Sc3RuBr4 (I4/m, No. 87), (110)-oriented surface
functional: r²SCAN+rVV10
specific surface energy: 0.15 J m⁻²

Y2HfN3 (Immm, No. 71), (103)-oriented surface
functional: r²SCAN
specific surface energy: 1.31 J m⁻²

Ga6Te5Se (P-1, No. 2), (10-1)-oriented surface
functional: r²SCAN+rVV10
specific surface energy: 0.12 J m⁻²

Lu3Mg2GaGe2O12 (I4_1/a, No. 88), (001)-oriented surface
functional: r²SCAN
specific surface energy: 1.39 J m⁻²